DFT results

At the rev-vdW-DF2 level, a two-dimensional crystal of GeSb2Te4 (space group R3m, rhombohedral) (layer count 1) (remark: doubtful) shows an ionization potential of 5.33 eV.
At the DFT (PBEsol) level, the RbCuTe(100) surface (space group P4/nmm, tetragonal) (7.1 Å slab) shows an ionization potential of 3.07 eV.
According to optB88-vdW, the HfOTe(11-20) surface (space group P3m1, trigonal) (7.1 Å slab) has an ionization potential of 5.77 eV.
According to DFT (PBEsol), the (010) surface of In3Al2As4Sb (space group Cm) (6.4 Å film) has an ionization potential of 5.06 eV.